First-principles data

formula; symmetry; theory; remark; highest magnetic moment on any atom [μB]; J_s [T]; absolute spin polarisation at the Fermi level [%]; ferromagnetic stabilization energy relative to the lowest competing magnetic order [meV per magnetic atom]
perovskite MnVO3; Pnma; r²SCAN; the magnetic order is undecided; 4.01; 1.43; 100; 1